Simulation summary

Formula; System; Theory; Remark; Electronic reaction energy [eV]; Reaction free energy with each gas at 1 bar (200 °C) [eV]; Reaction free energy with each gas at 1 bar (300 °C) [eV]; Reaction free energy with each gas at 1 bar (400 °C) [eV]
the reaction Rh(CH2CHCH2)3(g) → Rh(s) + 21/4 C(s) + 15/4 CH4(g); -; rev-vdW-DF2; this method missed its lab check, putting depositions too far uphill; -5.27; -6.95; -7.27; -7.58
reaction Ir(cod)Cp(g) + 5/4 CH3CH(CH3)OH(g) → Ir(s) + 13/8 cod(g) + 5/4 CH3C(CH2)OH(g); cod: 1,5-cyclooctadiene; RPBE//rev-vdW-DF2; this method missed its lab check, putting depositions too far uphill; 0.34; -0.29; -0.42; -0.55